Calculated properties

crystal; space group; system; functional; remark; energy barrier to diffusion parallel to the (001) plane uncorrected for zero-point vibrations [eV]; migration energy E_m within the (001) plane including zero-point energy [eV]
trigonal Ni2Al3; P-3m1; interstitial Ar (Ar_{i}) diffusion; DFT (r2SCAN); "not checked against measurements; reaching this path from the most stable site may cost more"; 1.17; 1.16
NbSi2; P6222; C migration by the interstitial mechanism; DFT (r2SCAN); "not checked against measurements; by separate channels that join only at a higher energy"; 1.10; 1.09